First-principles data

crystal, symmetry, system, theory, remark, result
hydroxylated m-HfO2(001) [7.6 bridging OH nm⁻²], -, "etch step *Hf + *OH + HF(g) + HF(g) → *Hf-F + HF(g) + H2O(g) (HF turning OH into H2O, with a second HF as the proton's relay), A = 1.06 nm² per surface cell", rev-vdW-DF2//r²SCAN+rVV10, not checked against measurements; a better way to the gas may need less, combined desorption energy of the two gas-phase products 1.73 eV
CoAl, No. 221, "isotropic in-plane tensile strain, (110) orientation, out-of-plane lattice spacing optimized", r2SCAN meta-GGA, -, initial biaxial modulus 452 GPa
the gas-phase oxidative addition WCp2 + SiH2Cl2 → W(SiH2Cl)Cp2Cl, -, -, ωB97M-V//ωB97X-D3(BJ), this method missed its lab check on activation energies; strong spin-orbit coupling is left out, "ΔH‡ (298 K, triplet path, vs. separated reactants) 5.7 kJ/mol"
B1 MgO, -, "lithium–sodium complex (LiMg–NaMg), lowest-energy configuration for each charge state", HSE06 hybrid DFT, the pair may not be bound; not checked against measurements, "relaxation volume ΔV_rel of the -2 charge state, Fermi energy at the valence band edge 7.6 Å3; trace of the relaxation volume tensor for q = -2, EF at the CBM -13.0 Å3; min. slope of formation energy vs. (001) biaxial tensile strain across orientational variants of the defect, q = -2, EF = VBM -114 meV/%; (dE_f/dε_∥)_max over orientations, (001) biaxial strain, tension positive, q = -2, EF = E_VBM -105 meV/%; strain derivative of the defect formation energy for uniaxial stress along [110] (tensile strain positive), charge state -2, EF at the VBM, minimum over defect orientations -59 meV/%; formation energy change per unit tensile strain under [110] uniaxial stress, highest value over orientations, q = -2, EF at the valence band maximum -50 meV/%"